HSE06 with spin–orbit coupling predicts that electrons in KRbS (Pnma) has a S (300 K, doping 1e+18 cm⁻³) of -345 μV K⁻¹, a S (300 K, doping 1e+19 cm⁻³) of -161 μV K⁻¹ and a S (300 K, doping 1e+20 cm⁻³) of -45 μV K⁻¹.